| crystal | case | theory | remark | result |
|---|---|---|---|---|
| clean W(110) | reaction WCl5 → WCl4* + Cl* at a full inhibitor layer of butanethiol (bound by BuSH → C4H9S* + ½ H2; 6.1 per nm²), 1.48 nm² surface unit cell | rev-vdW-DF2//r2SCAN+rVV10 | not checked against measurements; the inhibitors move aside, over an unknown barrier; the top may be a constrained point on the way into the layer | transition-state energy (relative to the separated reactants) 2.63 eV |
| amorphous Si3N4 with 4.3 NH2 and 4.3 NH per nm², carrying the product of N-H* + Ru(acac)3 → N-Ru(acac)2* + Hacac | H2 adsorbed, 2.33 nm² surface unit cell, gas-phase pressure of 10 Pa | transition-state theory on HSE06-D3(BJ)//r2SCAN+rVV10 | not checked against measurements; one patch of a glass that a learned potential made; the slab has a lower form | log10 of the equilibrium fractional coverage by the intact molecule, ignoring reactions (250 °C) -7.5 |